First-principles data

A top Zr atom (originally bonded to 6 F) carrying 4 hfac (the surface has 4 F fewer) on ZrF4(100) in the β phase (cell area 1.54 nm²) was studied in r²SCAN+rVV10 (remark: a state may be metastable; crowded by its periodic images), where its q_Bader(Zr) equals 2.80 e, its summed ligand Bader charge equals -2.71 e, its outward atomic displacement of Zr equals 3.96 Å, its shortest bond distance from the Zr atom to the surface equals 2.14 Å and its no. of Zr-surface bonds left equals 1.

Within HSE06 hybrid DFT, a missing Ga atom in GaAs (total magnetic moment 3 μB for q = 0 and 2 μB for q = -1) (remark: the spin is unsure; from an extrapolated curve; such barriers missed their lab check, and real ones can be far lower) is found to have a classical electron capture barrier at charge 0 from the configuration coordinate diagram of 0.56 eV and a classical hole capture barrier at charge -1 from the configuration coordinate diagram of 0.00 eV.

Within rev-vdW-DF2, an adlayer of atomic Si on Pt(111) (1.29 nm² cell) is found to have a φ (coverage 5.4 nm⁻²) of 5.01 eV, an average Bader charge per adsorbate at a coverage of 5.4 nm⁻² of 1.08 e, a φ (coverage 9.3 nm⁻²) of 5.13 eV, an average Bader charge per adsorbate at a coverage of 9.3 nm⁻² of 0.82 e, a φ (coverage 15.5 nm⁻²) of 4.60 eV and an average Bader charge per adsorbate at a coverage of 15.5 nm⁻² of 0.42 e.

*Mo(CH2CHCH2)2 + *H → *Mo(CH2CHCH2) + *CH3CHCH2 on Mo(110) was studied in RPBE//rev-vdW-DF2 (remark: this method puts whole depositions too far uphill), where its ΔE_rxn (species adsorbed separately) equals 0.65 eV.

Within ωB97X-D3(BJ), the gas-phase protolysis SiHCl3 + CH3CH(CH3)OH → SiCl3OCH(CH3)2 + H2 is found to have an interatomic distance R(Si-O) of the newly created bond in the first product of 1.61 Å, a Mayer bond order between the newly bonded Si and O atoms in the first product of 1.30, a Si Hirshfeld charge (first product) of 0.40 e, a d(H–H) of the new bond in the second product of 0.76 Å and a bond order (Mayer) of the H-H bond created in the second product of 1.00.

N on C's site in C (space group Fd-3m) (in the growth that favours it most, with chemical potentials relative to the elements of -1.03 eV for N and 0.12 eV for C) was studied in r²SCAN with HSE06 band edges (remark: not checked against measurements), where its formation energy at the VBM for charge state +1 equals 1.53 eV, its formation energy at the VBM for charge state 0 equals 4.91 eV, its formation energy at the VBM for charge state -1 equals 9.51 eV and its defect formation energy at mid-gap equals 4.18 eV.

Within rev-vdW-DF2, the (100) surface of RuAl (space group Pm-3m) (outer planes as cut: Ru/Al/Ru/Al at depths of 0.0/1.5/3.0/4.5 Å) (remark: not checked against measurements) is found to have a surface energy per unit area (at mid-range chemical potentials) of 3.98 J/m², a surface energy per unit area (Al-poor limit) of 3.79 J/m² and a surface energy per unit area (Al-rich limit) of 4.17 J/m².

Within ωB97M-V//ωB97X-D3(BJ), the reaction InHBr2(g) + e⁻ → InHBr⁻(g) + Br(g) (remark: not checked against measurements) is found to have a 0 K thermochemical limit for the reaction of 1.11 eV.

The reaction Ga-O + H2O → Ga-OH + H-O of one molecule with one Ga-O bond in amorphous phase of Ga2O3 (single reaction site picked for a low TS: breaking bond 1.89 Å, first shell of attacked Ga 5 O, first shell of leaving O 3 Ga, angles to the bond at leaving atom 103° and 118°) was studied in PBE0-D3(BJ) on r²SCAN+rVV10 geometries (remark: barely checked against measurements; a learned potential made the glass; probably about 0.2 eV too low, to judge by coupled cluster on molecules; the search is unsure in glasses with a metal), where its barrier height ΔE‡ relative to the infinitely separated molecule and glass equals -0.57 eV.

the reaction Al(N(CH3)2)2* + TiCl4* → Al(N(CH3)2)2Cl* + TiCl3* on Al-terminated γ-TiAl(110) was studied in harmonic transition-state theory on RPBE//rev-vdW-DF2 (remark: may include the slab's own magnetism; the program warned about an electronic state; close to its periodic image, so may depend on the cell's size), where its log10(k_rev/s⁻¹) at 300 °C, per site at unit coverages equals 9.1.

The complex formed by Si substituting for Hf and a missing Hf atom in monoclinic HfO2 (space group #14) (charge -3, spin 1/2, about C1 symmetry, nucleus: O with 2 Hf at 2.11 to 2.21 Å, with the most spin) was studied in r²SCAN on HSE06 geometries, where its CQ(¹⁷O) equals -14.4 MHz and its spin-up minus spin-down electron count in the atom's Voronoi cell equals 0.842 electrons.

SiH2Cl2 on clean Ru(0001) (coverage 0.99 per nm², reacted: split into SiCl2 (on Ru) and 2 × H (on Ru), 2 Si-H bonds opened) was studied in r²SCAN+rVV10, where its non-local van der Waals contribution to the adsorption energy equals -0.49 eV.

the gas-phase abstraction ScBr3 + SiH3 → ScBr2 + SiH3Br was studied in CCSD(T)//ωB97X-D3(BJ) (remark: the same calculation in ωB97M-V missed its lab check on transition metals' reaction enthalpies), where its heat of reaction ΔH at 298 K equals 60.6 kJ/mol.

Within harmonic transition-state theory on r²SCAN+rVV10//rev-vdW-DF2, the dissociation step *CH3CCHC(CH3)O → *CH3C(CH)O + *CH3C on the (110) facet of CoAl terminated by both Al and Co (remark: the same calculation in rev-vdW-DF2 missed its lab check on barriers; the slab's lower magnetic state isn't used) is found to have a log10 of the rate constant of the forward reaction in s⁻¹ at 200 °C of 8.7, a log10 of the rate constant of the forward reaction in s⁻¹ at 300 °C of 9.6, a log10 of the rate constant of the forward reaction in s⁻¹ at 400 °C of 10.2 and a log10(k_rev/s⁻¹) at 300 °C, per site at unit coverages of 3.1.

The reaction Si-H* + MoO2Cl2 → Si-Cl* + MoHO2Cl on Si(100)-(2×1):H with one H per dimer atom (supercell area of 1.18 nm²) was studied in r²SCAN+rVV10 (remark: not checked against measurements), where its adsorbed-product state energy with respect to the isolated reactants equals 0.08 eV, its reaction energy between isolated reactants and isolated products equals 0.55 eV and its desorption energy E_des of the gas-phase product equals 0.48 eV.

SrCo2Al9 (space group P6/mmm) (r2SCAN structure) was studied in HSE06 + Boltzmann transport with a constant relaxation time (remark: the same calculation in r2SCAN missed its lab check on Hall coefficients for a constant mean free path), where its initial slope dρ_H/dB of the ordinary Hall resistivity for B ∥ a at 295 K (negative if electron-like) equals 11.8 ×10⁻¹⁰ m³/C, its 295 K low-field ordinary Hall coefficient (B along c, electrons negative, holes positive) equals 10.6 ×10⁻¹⁰ m³/C and its ordinary ⟨RH⟩ (295 K, B → 0, orientation average) equals 11.4 ×10⁻¹⁰ m³/C.